First-principles data

rev-vdW-DF2 predicts that SiH3SiHSiH3 on CoSi(100) with mixed Co/Si termination and an iPr-amd precoverage of 1.3 per nm² (1.56 nm² cell, iPr-amd: N,N'-diisopropylacetamidinate) has a shortest bond from adsorbate Si to surface Co of 2.29 Å, a shortest bond from adsorbate Si to surface Si of 2.40 Å, a shortest bond from adsorbate H to surface Co of 1.52 Å, a longest Si-H bond length within the adsorbate of 1.88 Å and a longest Si-Si bond length within the adsorbate of 2.56 Å.